Calculated properties

According to BEEF-vdW on rescaled rev-vdW-DF2 geometries, Sb in place of one Si atom 4.2 Å below the Si-terminated MnP-type RhSi(011) surface (axes b < a < c) (remark: the same calculation in rev-vdW-DF2 missed its lab check on pure metals) has an E_subst for Sb replacing Si, with μ(Sb) = E(SbH3, gas) − (3/2)E(H2, gas) and μ(Si) = E(solid Si) per atom of 0.06 eV.